Crystal	Symmetry	Case	Method	Remark	Result	experimental value
CdInSbTe	R3m	-	G0W0 with spin-orbit coupling	-	calculated bandgap 0.6 eV	-
Au4Tm	I4/m	-	r²SCAN	-	bulk modulus B 134 GPa	-
Bi7FeGa16S32	I4	-	r2SCANh	the magnetic order is undecided	maximum magnetic moment on an individual atom 3.73 Bohr magnetons; magnetization 0.04 T	-
S4SnZn2	I-42m	-	r²SCAN	-	high-frequency dielectric constant ε∞ (r2SCAN) 5.66	-
Fe4Co	I4/m	(121) surface	r²SCAN	-	E_surf 2.6 J/m²	-
Al7Au4Y3	C2/m	(112) surface	r²SCAN	-	E_surf 1.2 J/m²	-
Bi2NiO6	P321	-	r2SCAN+rVV10	-	magnetic moment per atom 0.0 μ_B/atom	-
Al2Ba3Si2	Immm	(010) surface, slab: large	the study of adsorption in BEEF-vdW (on RPBE's structures)	-	Bayesian error estimate σ for the adsorption energy of sulfur (BEEF-vdW) 0.34 eV	-
Mg2AsN3	Cmc21	(100) surface	r2SCAN+rVV10	-	E_surf 1.6 J/m²	-
Mg2MnNb2O8	C2/c	(100) surface	r²SCAN	-	IP 4.2 eV	-
B2CrMo2	P4/mbm	-	r²SCAN	-	E_f -0.4 eV/atom	-
Al8CeMn4	I4/mmm	-	r²SCAN	-	E_f -0.3 eV/atom	-
CaGeSe2	Pnma	-	r2SCAN+rVV10	-	density 4.23 g/cm³; formation energy ΔEcp relative to the most competing phases 176 meV/atom; cohesive energy per atom 4.03 eV/atom	-
AlCuHf	Amm2	(100) surface	RPBE	-	Ead of H using RPBE -0.67 eV; Ead of S using RPBE -2.50 eV; RPBE adsorption energy difference E_ads(H) − E_ads(S) 1.83 eV	-
Sn8Ge7MoF48	Fmmm	-	r2SCAN0	-	E_f -2.6 eV/atom	-
protoenstatite (magnesium metasilicate)	-	Co(i)	r2SCAN, against HSE06's band edges	-	donor transition level below the conduction band minimum 1.50 eV; acceptor level position above Ev 5.13 eV; distance of the deepest charge transition level from the closer band edge 2.75 eV	-
In2Ge2O7 (indium germanate)	Fd-3m	-	r2SCAN (on a learned potential's structures, which DFT didn't relax again where its forces were small, with any size correction from that potential's own relaxations)	-	hydrogen interstitial migration energy for three-dimensional diffusion 0.518 eV	-
AgBO4Zn2	P2_1/c	-	HSEsol	-	calculated min. direct gap 2.65 eV; calculated Eg^SOC 2.59 eV; density 4.80 g/cm³; formation energy ΔEcp relative to the most competing phases 86 meV/atom	-
BiScSe3	P2_1/m	-	r²SCAN	-	shear modulus G 15 GPa; Young's modulus of elasticity 37 GPa	-
CdK6O4	P6_3mc	-	r2SCAN+rVV10	-	calculated min. direct gap 2.16 eV	-
C15 Fe2Zr	Fd-3m	-	r²SCAN	-	magnetic moment per atom 1.2 μ_B/atom	saturation moment per atom = 1.07 μB (C15, 4.2 K)
C6H4B2N2SeCl6	C2/c	Sb(Se)	r2SCAN+rVV10, against HSE06's band edges	-	donor transition level below the conduction band minimum 1.60 eV; acceptor level position above Ev 2.22 eV; distance of the deepest charge transition level from the closer band edge 1.00 eV	-
BaPt2S3	P4_12_12	-	r²SCAN	no self-trapped carrier was found	hole self-trapping energy 0.00 eV	-
AuZn16Zr2	R3m	(10-11) surface	r²SCAN	-	E_surf 1.3 J/m²	-
hcp Y	P63/mmc	(0001) surface	RPBE	-	Ead of H using RPBE -0.95 eV; Ead of O using RPBE -3.41 eV; RPBE adsorption energy difference E_ads(H) − E_ads(O) 2.46 eV	-
TaMo	Cmmm	(110) surface	r²SCAN	-	WF 4.2 eV	-
KNaNbO5Sm	P4/nmm	-	r²SCAN	-	E_f -2.9 eV/atom	-
CoNiV6	Pm-3	-	r²SCAN	-	magnetic moment per atom 0.0 μ_B/atom	-
BBiHf2	P6_3/mmc	-	r2SCAN+rVV10	-	Wulff shape elongation 1; flatness of the crystal's equilibrium form 1.183; Wulff area fraction of the main facet family 30 %; Wulff-averaged surface energy 1.69 J/m²; 5 nm particle formation energy -0.330 eV/atom; Wulff crystal sphericity 0.94	-
15R-zinc sulphide	-	Si(S)	r2SCAN, against HSE06's band edges	-	donor transition level below the conduction band minimum 2.38 eV; acceptor level position above Ev 1.78 eV; distance of the deepest charge transition level from the closer band edge 1.64 eV	-
FeRh5Ga4	P4/mmm	(102) surface	r2SCAN+rVV10	-	E_surf 2.3 J/m²	-
CuLaSe2	P2_1/c	-	r2SCAN+rVV10	-	shear modulus G 35 GPa; Young's modulus of elasticity 88 GPa	-